{"compound": "w-AlN", "system": "Ge substituting for Al paired with a native N interstitial (Ge_Al–N_i), charge -1, spin 1/2, about Cs symmetry, nucleus: Al with 4 N at 1.87 to 1.89 Å, 3.21 Å from the atom with the most spin, mean of 2 alike", "method": "HSE", "remark": "this charge is never the stable one", "quadrupole coupling eQVzz/h of ²⁷Al [MHz]": 1.72, "field-gradient asymmetry η": 0.18, "net spin on the atom (in its Voronoi cell) [electrons]": 0.010, "net s spin on the atom (in its PAW sphere) [electrons]": 0.001, "net p spin on the atom (in its PAW sphere) [electrons]": 0.002, "net d spin on the atom (in its PAW sphere) [electrons]": 0.002}
{"compound": "H at the Σ11 (113)[1-10] symmetric tilt grain boundary of fcc Ag", "system": "solute coverage of one atom per 0.70 nm²", "method": "r²SCAN", "remark": "this method missed its lab check", "segregation energy from an interstitial site in bulk Ag (negative if bound) (most stable site) [eV]": -0.08}
{"compound": "bare Rh(111)", "system": "ordered monolayer of the phosphonic acid C12H24F3O3P (R-PO(OH)2 → RPO3H* + ½ H2, R = 12,12,12-trifluorododecyl), 4.02 molecules per nm², 1 per cell", "method": "rev-vdW-DF2", "remark": "this kind of calculation missed its lab check; such changes were mostly too negative", "change in work function on coating [eV]": -0.70}
{"compound": "monoclinic ZrO2", "space_group": "P21/c", "system": "F substituting for O paired with La substituting for Zr (F_O–La_Zr), net charge 0, at the O lattice position having 3 Zr atoms 2.05 to 2.16 Å away", "method": "r²SCAN", "Bader charge of O (mean over 2 atoms 3.7 Å from the defect's centre) [e]": -1.33, "Bader charge of O (one atom 3.8 Å from the defect's centre) [e]": -1.35, "Bader charge of O (one atom 4.7 Å from the defect's centre) [e]": -1.35, "Bader charge of O (one atom 4.9 Å from the defect's centre) [e]": -1.35, "Bader charge of O (one atom 5.4 Å from the defect's centre) [e]": -1.30}
{"compound": "interstitial F in amorphous In-Zn oxide (In:Zn = 1:1)", "method": "DD-PBE0", "remark": "a learned potential made the glass; not checked against measurements; a lower hop is often missed; one hop doesn't show how mobile it is", "standard deviation over sites of the lowest single-hop barrier (charge -1, F moves to another place) [eV]": 0.43}
{"compound": "a shorted capacitor of polar (Pca21) Hf0.5Zr0.5O2 (111) between Pt(111) electrodes", "system": "6 cation planes thick, ordered alloy, fcc Pt strained to fit the film, abrupt single-domain model, polarization counted from cubic fluorite, with 1/2 O added and 1/2 H added for each outermost cation at its top interface, polarized toward the top interface", "method": "r²SCAN+rVV10", "remark": "not checked against measurements; an electrode reconstructed", "out-of-plane zero-field polarization of the structure in the film's middle (counted from cubic fluorite) [μC/cm²]": 36.0, "electric displacement field in the film's middle [μC/cm²]": 36.8, "out-of-plane strain in the film's middle (relative to the bulk at the same in-plane lattice) [%]": -0.3}
{"compound": "Mn substituting for Al at the coincidence interface of RuAl(110) with Ta-terminated WC-type TaN(0001)", "system": "substituting for Al 1.2 Å from the interface plane, one solute atom per 1.51 nm², matched at 6:10 surface cells, rotated by 24.7°, TaN strained by 1.6% and -0.5%", "method": "r²SCAN", "remark": "not checked against measurements; an idealized interface, with no sites tried inside the TaN", "segregation energy from a substitutional site in bulk RuAl (negative if bound) [eV]": 0.05}
{"compound": "reaction HI* → H* + I* on Mo(110) precovered with 1.7 PhEt per nm²", "system": "1.75 nm² cell, PhEt: ethylbenzene", "method": "r²SCAN+rVV10//rev-vdW-DF2", "remark": "the same calculation in rev-vdW-DF2 missed its lab check on clean surfaces' barriers; the search may have missed a lower arrangement of the layer; the saddle is mainly another motion than the bond's breaking", "activation barrier from the adsorbed reactant [eV]": 0.03, "reverse activation barrier from the separately adsorbed products [eV]": 2.79}
{"compound": "Si0.5Ge0.5(100), with OH on each dimer's Si and H on its Ge, on alternate sides of the row", "system": "band of the Ge-H stretch of GeH bonded to Ge and two Si (one mode per cell) at the reacting site before the step O-H* + SiMe3(NMe2) → O-SiMe3* + HNMe2, 1.2 nm² cell", "method": "rev-vdW-DF2", "remark": "not checked against measurements; one random arrangement of the alloy", "infrared intensity (per cell, field normal to the surface) [km/mol]": 25}
{"compound": "layered hexagonal (held flat) Al0.75Sc0.25N with Si on 6.25% of the cation sites and compensating vacancies on 2.08% of the cation sites", "system": "clamped to the wurtzite phase's (0001) plane at +3% biaxial strain, one quasi-random Al32Sc12Si3N48 cell", "method": "r²SCAN+rVV10", "volume per cation site [Å³]": 20.60, "c/a ratio": 1.314, "mean in-plane stress (positive if tensile) [GPa]": -9.0}
{"compound": "amorphous multicomponent oxide with In, Ga and Zn cations in a mole ratio of 2:3:1", "system": "Ga atom (neighbours O at 1.84, 1.85, 2.06 and 2.09 Å; H at 1.60 Å; nearest metal Zn at 2.98 Å; 1.6 Å from the defect) at an O vacancy holding one H (charge -1; as H on metal; the missing O was bonded to 3 In and 1 Ga; nearest metals Ga at 2.0 Å, In at 2.3 Å, In at 2.3 Å, In at 2.4 Å and Ga at 2.8 Å)", "method": "HSE06 on r²SCAN geometries", "remark": "such values missed their lab check; a learned potential made the glass; it may ionize in a larger cell; metals trap two of the electrons, and in HSE06 such forms are almost never as stable as charge +1; includes a lasting rearrangement of the glass; the sign means little, as η is near 1", "quadrupole coupling C_Q of ⁷¹Ga [MHz]": -25.3, "field-gradient asymmetry η": 0.90}
{"compound": "single C atom inserted into amorphous Ir45Ta55", "system": "single model cell, deepest site, distances to Ta of 2.16, 2.17, 2.17, 2.18, 2.21, 2.22 Å, excluding zero-point vibrations", "method": "r²SCAN", "remark": "not checked against measurements; a learned potential made the glass", "solution energy at the most stable site (per atom, from diamond) [eV]": -1.80}
{"compound": "a-InGaO (In:Ga = 1:5)", "system": "O atom (bonded to 1 In and 2 Ga; 3.06 Å from the defect) at an O vacancy (charge 0; the missing O was bonded to 1 In and 2 Ga; nearest metals Ga at 1.5 Å, Ga at 1.7 Å, In at 2.2 Å, Ga at 3.5 Å and Ga at 3.6 Å)", "method": "r²SCAN", "remark": "such values missed their lab check; a learned potential made the glass", "quadrupole coupling C_Q of ¹⁷O [MHz]": 5.39, "field-gradient asymmetry η": 0.87}
{"compound": "reaction ZrF3* → ZrF2* + F* on Si-terminated ZrSi2(021) (axes c < a < b)", "method": "RPBE//rev-vdW-DF2", "activation barrier from the adsorbed reactant [eV]": 0.88}
{"compound": "an O vacancy with added H near the interface of GeO2 on Ge(001)", "system": "0.4 Å into the amorphous GeO2 from interface 1", "method": "r²SCAN", "remark": "one site in one model; the passivant doesn't stay bonded at the defect; not checked against measurements", "passivation reaction energy (negative if exothermic) exchanging atoms with H2 molecules (Fermi level at mid-gap of Ge) [eV]": -0.11}
{"compound": "Si(001)–Al2O3 interface", "system": "O atom (bonded to 3 Al at 1.85 to 1.96 Å; 2.8 Å from the defect's centre; 6.0 Å into the amorphous Al2O3 from the interface) at an O vacancy (charge 0; 3.8 Å into the amorphous Al2O3 from the interface) in a stack", "method": "HSE06 ΔSCF", "remark": "atoms' shifts narrowly missed their lab check; one small model of the interface; includes a wider rearrangement of the stack", "core-level O 1s binding-energy shift (relative to the mean line inside the amorphous Al2O3 without the defect) [eV]": 0.81}